Calculated properties

As4Se3 (space group R-3m) (at 3 GPa) was studied in MACE-MPA-0+D3(BJ) (machine-learned potential) (remark: without LO-TO splitting), where its highest zone-center phonon frequency equals 247 cm-1.
Within DFT (PBEsol), NaIn2I3 (space group Immm) is found to have a lowest optical phonon at the zone centre (negative if imaginary) of 17.00 cm⁻¹, a mean electronic relative permittivity of 6.558 and a long-wavelength refractive index (mean over directions) of 2.561.
CaLaIrIn (space group Amm2, No. 38) was studied in HSE06 hybrid DFT (remark: without LO-TO splitting), where its highest zone-center phonon frequency equals 175 cm-1.
Within PET-OMAD-S (machine-learned potential), BeZn<sub>3</sub>SeTe<sub>3</sub> (space group Cm, No. 8) (remark: without LO-TO splitting) is found to have a highest zone-center phonon frequency of 444 cm-1.
Within DD-r2SCANH, GaAl<sub>2</sub>P<sub>2</sub>Sb (space group I-4m2, No. 119) is found to have a calculated band gap of 1.75 eV.
La<sub>3</sub>Si<sub>2</sub>N<sub>3</sub>O<sub>4</sub> (space group I-4m2, No. 119) was studied in r2SCAN meta-GGA, where its hole mass (harmonic mean over directions) equals 1.063 m_e.
ZnIn<sub>2</sub>Se<sub>4</sub> (space group P-42m, No. 111) was studied in PET-OMat-S (machine-learned potential), where its shear modulus (Hill average) equals 18.21 GPa, its Young's modulus (Hill average) equals 46.35 GPa, its elastic constant C11 equals 48.78 GPa, its elastic constant C12 equals 26.40 GPa, its elastic constant C13 equals 27.15 GPa and its elastic constant C33 equals 46.93 GPa.
BaSrSi (space group F-43m, No. 216) was studied in DFT (PBEsol), where its bulk modulus equals 26 GPa.